First-principles data

Formula & Case & Method & Remark & Transition level above valence band of orthorhombic Hf0.5Zr0.5O2 (+2/+1) [eV] & Transition level above valence band of orthorhombic Hf0.5Zr0.5O2 (0/-1) [eV] \\
\hline
V_O + 2H defect close to the orthorhombic Hf₀.₅Zr₀.₅O₂(100)/amorphous SiO₂ interface & 1.9 Å into the amorphous SiO2 from interface 1 & DFT (r2SCAN) & one site in one model; one charge is only metastable; the passivant doesn't stay bonded at the defect; the same calculation in HSE06 missed its lab check & 4.69 & 4.51 \\